DFT results

When a Si atom (bonded to 3 H and N; one of 2 alike) of intact adsorbed trisilylamine on clean (1̄11)-oriented monoclinic ZrO₂ surface (θ = 0.75 nm⁻²) is calculated with r2SCAN+rVV10 (remark: at best metastable, as a reacted form is lower), the shortest Si–H bond length is 1.48 Å, the distance from Si to its farthest bonded H neighbor is 1.49 Å, the Si–N bond length is 1.76 Å and the z coordinate relative to the highest non-hydrogen atom of the slab without adsorbate is 2.4 Å.